First-principles data

crystal  space group  method  result
NaAs  P21/c  the study of doping limits (r2SCAN+rVV10, against HSE06's band edges)  Fermi-level limit for hole doping, measured upward from the top of the valence band -0.55 eV; n-type doping limit below the conduction band minimum -0.23 eV
RbSrSb  P4/nmm  r2SCAN+rVV10  volume per atom 45.0 Å³ per atom